DFT results

| Crystal | Symmetry | Method | Result |
|---|---|---|---|
| Rh2Al5 | P63/mmc, #194 | DFT (PBEsol) | density of states N(E) averaged over approximately EF ± 0.4 eV 0.173 states/eV per atom |
| luzonite-type Al0.25Ga0.75As | - | PET-OMat-S+D3(BJ) (machine-learned potential) | modulus of rigidity (Hill average) 39.72 GPa; Hill-averaged Young's modulus 99.73 GPa; excess enthalpy over a mechanical mixture of F-43m AlAs and F-43m GaAs 0.542 meV/atom; νH 0.255; empirically estimated Vickers hardness 5.998 GPa; polycrystalline longitudinal elastic wave velocity vl 4.990 km s⁻¹ |